r2SCAN+rVV10 with HSE06 band edges gives N incorporated on the Se sublattice (N$_\text{Se}$) in AgAsGa$_{2}$Se$_{2}$ [I$\bar{4}$m2, tetragonal] a unpaired electrons (charge 0) of 1 and a unpaired electrons (charge -1) of 0.00.

r2SCAN+rVV10 with HSE06 band edges predicts that Cl incorporated on the S sublattice (Cl$_\text{S}$) in P$_{4}$Pr$_{3}$Rb$_{3}$S$_{16}$ [P$\bar{1}$, triclinic] (site multiplicity 2, Wyckoff letter i, coordinates 0.27, 0.08, 0.7) has a unpaired electrons (charge +1) of 0.00, a unpaired electrons (charge 0) of 1 and a unpaired electrons (charge -1) of 0.00.